Computed values

a Co3Si(10-10) slab (P63/mmc, No. 194) (NSP calculation) was studied in PBEsol, where its work function equals 4.87 eV.

a Mo2Mn3Si(10-10) slab (P63/mmc, No. 194) was studied in r2SCAN, where its work function equals 4.48 eV.

Within r2SCAN, a Mg3Cu3Ga8(001) slab (Immm, No. 71) is found to have a work function of 4.00 eV.

Within r2SCAN, the (211) surface of Sc4Rh7Ge6 (Im-3m) is found to have a work function of 4.17 eV.

a rock salt ZrN(100) slab was studied in r2SCAN, where its work function equals 2.10 eV. As measured, ZrN (Fm-3m) has a work function of 3.9 eV.

an antiperovskite Sc3AlC(110) slab was studied in r2SCAN, where its work function equals 2.45 eV.

Within r2SCAN, a Hf5Si3(10-12) slab (P63/mcm, No. 193) is found to have a work function of 3.97 eV.

a Fe3GaAl2(110) slab (Pmmm, No. 47) was studied in r2SCAN, where its work function equals 4.48 eV.

Within r2SCAN, an YAu3Ga2(211) slab (Pnma, No. 62) is found to have a work function of 4.30 eV.

Within r²SCAN+rVV10, a HgSnBi2(010) slab (Pmmn, No. 59) is found to have a work function of 4.22 eV.

Within r2SCAN, a Ti2Ni3Zn(10-12) slab (P-3m1, No. 164) is found to have a work function of 4.17 eV.

Within r2SCAN, the (11-24) surface of NiAs-type MnSb (P63/mmc) is found to have a work function of 4.37 eV.

a NaPb2S3(105) slab (Immm, No. 71) was studied in r2SCAN, where its work function equals 4.95 eV.

a FeCoB(100) slab (Fmmm, No. 69) was studied in r2SCAN, where its work function equals 5.04 eV.

Within r²SCAN+rVV10, a Ho4InSe2(131) slab (Cmcm, No. 63) is found to have a work function of 3.43 eV.

Within r2SCAN, a VMnB3(101) slab (Cmcm, No. 63) is found to have a work function of 4.71 eV.

Within r2SCAN, the (110) surface of Ti5Sb (C2/m) is found to have a work function of 3.55 eV.

Within r2SCAN, a Zr3TiO(211) slab (Pm-3m, No. 221) is found to have a work function of 3.59 eV.

a Fe5Co4Ge(510) slab (C2/m, No. 12) was studied in r2SCAN, where its work function equals 4.81 eV.

a Sc5Bi4Se(110) slab (I4/mmm, No. 139) was studied in r2SCAN, where its work function equals 3.90 eV.

The (10-10) surface of Nb3O (R-3c) was studied in r2SCAN, where its work function equals 3.55 eV.

Within PBEsol, a BaCo2Ge2(103) slab (I4/mmm, No. 139) (NSP calculation) is found to have a work function of 3.65 eV.

a Ti5Co(112) slab (Cmcm, No. 63) (NSP calculation) was studied in r2SCAN, where its work function equals 3.36 eV.

A (11-21) slab of epsilon carbide (Fe3C) was studied in r2SCAN, where its work function equals 4.83 eV.